Computed values

1. α-trisilicon tetranitride, tantalum-for-silicon substitution, Wyckoff position 6c, coordinated by 4 N at an average distance of 1.74 Å: DD-RSH-CAM distance from the Ta atom to its nearest neighbour, N (charge -3) 1.99 Å, displacement of the Ta atom from the lattice site (charge -3) 0.37 Å, distance from the Ta atom to its nearest neighbour, N (charge -4) 1.98 Å, displacement of the Ta atom from the lattice site (charge -4) 0.70 Å, distance from the Ta atom to its nearest neighbour, N (charge -5) 1.96 Å, displacement of the Ta atom from the lattice site (charge -5) 0.74 Å
2. ordered Sc0.125Al0.875N (space group No. 8), tantalum-for-aluminum substitution, atomically ordered alloy, substitution at the 2a Wyckoff site, 4 neighbouring N atoms, average site–N distance 1.91 Å: DD-RSH-CAM distance from the Ta atom to its nearest neighbour, N (charge +2) 1.91 Å, displacement of the Ta atom from the lattice site (charge +2) 0.08 Å, distance from the Ta atom to its nearest neighbour, N (charge +1) 1.98 Å, displacement of the Ta atom from the lattice site (charge +1) 0.23 Å, distance from the Ta atom to its nearest neighbour, N (charge 0) 2.00 Å, displacement of the Ta atom from the lattice site (charge 0) 0.25 Å